crystal  symmetry  case  functional  remark  result
CoFe7  P2/m  -3% uniaxial strain along [010]  MEAM (force field)  -  strain energy 7.703 meV atom⁻¹; axial stress under uniaxial loading (tensile positive) -6.836 GPa
Ga2NAs  P-4m2  +0.75% shear strain between [001] and [110]  PBE  -  strain energy 0.195 meV atom⁻¹; shear stress τ 0.493 GPa
NbZrN2  P4/mmm  +1.5% uniaxial strain along [100], other dimensions held  PET-MAD-S 1.6 (machine-learned potential)  -  strain energy 2.922 meV atom⁻¹; axial stress under uniaxial loading (tensile positive) 5.293 GPa
InCuSe2  P3m1  -1% biaxial strain in the (0001) plane  PET-MAD-S 1.6 (machine-learned potential)  -  strain energy 1.846 meV atom⁻¹; ⟨σ∥⟩ (tension positive) -1.227 GPa
AlIn2AsSb2  P3m1  +1% biaxial strain in the (0001) plane  PET-OMat-S (machine-learned potential)  -  strain energy 1.811 meV atom⁻¹; ⟨σ∥⟩ (tension positive) 0.896 GPa
HfGeO4  Cmmm  +3% biaxial strain in the (001) plane  SevenNet-l3i5 (machine-learned potential)  -  strain energy 20.59 meV atom⁻¹; ⟨σ∥⟩ (tension positive) 9.273 GPa
SnGeSSe3  P3m1  -1.6% biaxial strain in the (0001) plane  PET-OMat-S+D3(BJ) (machine-learned potential)  -  strain energy 5.117 meV atom⁻¹; ⟨σ∥⟩ (tension positive) -2.155 GPa
α-quartz SiO2  -  +2% biaxial strain in the (0001) plane  PBE+D3(BJ)  -  strain energy 2.481 meV atom⁻¹; ⟨σ∥⟩ (tension positive) 1.657 GPa
ordered Ga0.8Al0.2As0.2P0.2Sb0.6  Cm  +3% uniaxial strain along [001], other dimensions held  PET-MAD-S 1.6+D3(BJ) (machine-learned potential)  -  strain energy 8.291 meV atom⁻¹; axial stress under uniaxial loading (tensile positive) 3.434 GPa
WGeSi  Cmcm  +2% biaxial strain in the (010) plane, other dimensions held  PBEsol  -  strain energy 17.66 meV atom⁻¹; ⟨σ∥⟩ (tension positive) 9.577 GPa
ordered Ba0.75Sr0.25Si2  R32  -1.6% biaxial strain in the (11-20) plane  PET-OMat-S (machine-learned potential)  -  strain energy 4.105 meV atom⁻¹; ⟨σ∥⟩ (tension positive) -1.650 GPa
CsGaTe2  C2/c  -3% biaxial strain in the (010) plane  PET-MAD-S 1.6 (machine-learned potential)  -  strain energy 7.696 meV atom⁻¹; ⟨σ∥⟩ (tension positive) -1.088 GPa
ZrSi5N8  I-4  +0.75% biaxial strain in the (001) plane  PET-OMAD-S (machine-learned potential)  -  strain energy 0.938 meV atom⁻¹; ⟨σ∥⟩ (tension positive) 1.986 GPa
K2As2SnS6  P-3  -0.75% uniaxial strain along [11-20]  PBEsol  -  strain energy 0.258 meV atom⁻¹; axial stress under uniaxial loading (tensile positive) -0.393 GPa
Al3Ni5  Cmmm  -1% biaxial strain in the (001) plane  LDA  -  strain energy 2.314 meV atom⁻¹; ⟨σ∥⟩ (tension positive) -3.320 GPa
LuNbS6  -  sheet, +3% uniaxial strain in its plane, at right angles to a shortest lattice vector, other dimensions held  PET-MAD-S 1.6 (machine-learned potential)  -  strain energy 5.277 meV atom⁻¹; uniaxial membrane stress (negative in compression) 2.337 N/m
HfTiS4  P-3m1  +2% biaxial strain in the (0001) plane, other dimensions held  optB88-vdW  -  strain energy 8.541 meV atom⁻¹; ⟨σ∥⟩ (tension positive) 3.166 GPa
ordered Zr0.5Ti0.5PCl  -  atomically thin sheet, +1% biaxial strain in its plane  PBEsol  -  strain energy 2.043 meV atom⁻¹; mean in-plane 2D stress (positive = tensile) 1.226 N/m
ordered Ge0.5Sn0.5O2  Cmmm  +3% uniaxial strain along [010]  rigid-ion Morse (force field)  -  strain energy 12.51 meV atom⁻¹; axial stress under uniaxial loading (tensile positive) 12.13 GPa
TaNbV2O10  Pm  +2% uniaxial strain along [010]  MACE-MPA-0 (machine-learned potential)  -  strain energy 2.972 meV atom⁻¹; axial stress under uniaxial loading (tensile positive) 3.499 GPa
galena (PbS)  Fm-3m  +3% uniaxial strain along [110]  PW91  -  strain energy 4.552 meV atom⁻¹; axial stress under uniaxial loading (tensile positive) 1.845 GPa
AlN  -  -1.5% uniaxial strain along [11-20]  revPBE+D3  doubtful: it includes the strain energy of another functional's geometry  strain energy -1.415 meV atom⁻¹
h-WO3  P6/mmm  -2% biaxial strain in the (10-10) plane  PBEsol  -  strain energy 21.42 meV atom⁻¹; ⟨σ∥⟩ (tension positive) -11.12 GPa
half-Heusler NiTiSi  -  +0.8% uniaxial strain along [111]  PBEsol  -  strain energy 0.600 meV atom⁻¹; axial stress under uniaxial loading (tensile positive) 2.135 GPa
PdCo2Fe2  I4mm  +2.25% biaxial strain in the (100) plane, other dimensions held  PET-OMat-S (machine-learned potential)  -  strain energy 13.93 meV atom⁻¹; ⟨σ∥⟩ (tension positive) 7.648 GPa
ZnMg2O3  Immm  -2% biaxial strain in the (010) plane  rigid-ion Morse (force field)  -  strain energy 8.574 meV atom⁻¹; ⟨σ∥⟩ (tension positive) -7.736 GPa
NaLiNb2O6  R3  +0.8% biaxial strain in the (11-20) plane  PBE  -  strain energy 0.726 meV atom⁻¹; ⟨σ∥⟩ (tension positive) 1.345 GPa
AlCuRbN2  P-4m2  +1% biaxial strain in the (001) plane  PET-OMat-S (machine-learned potential)  -  strain energy 1.525 meV atom⁻¹; ⟨σ∥⟩ (tension positive) 1.428 GPa
wurtzite InSb  -  +2% biaxial strain in the (10-10) plane, other dimensions held  PBE  -  strain energy 7.471 meV atom⁻¹; ⟨σ∥⟩ (tension positive) 1.587 GPa
wurtzite AlAs  P63mc  -3.6% uniaxial strain along [11-20], other dimensions held  r2SCAN+D4  -  strain energy 13.86 meV atom⁻¹; axial stress under uniaxial loading (tensile positive) -5.588 GPa
MoSSe  P-6m2  -0.75% biaxial strain in the (0001) plane  SevenNet-0+D3(BJ) (machine-learned potential)  -  strain energy 1.584 meV atom⁻¹; ⟨σ∥⟩ (tension positive) -1.833 GPa
zinc-blende CuCl  F-43m  -2% uniaxial strain along [001]  PBE+D4  -  strain energy 0.301 meV atom⁻¹; axial stress under uniaxial loading (tensile positive) -0.235 GPa